Simulation summary

hydroxylated m-ZrO₂(1̄11) with 4.5 bridging OH/nm², bis(ethylcyclopentadienyl)ruthenium adsorbed on a full inhibitor layer of acetic acid (bound by AcOH + OH* → C2H3O2* + H2O; 4.5 per nm²), less one molecule per cell,, cell footprint 1.33 nm², gas pressure set to 10 Pa by transition-state theory on ωB97M-V//r2SCAN+rVV10 (remark: not checked against measurements; with estimated vibrations) -> log10 θeq of the intact molecule at 250 °C, neglecting reactions -2.4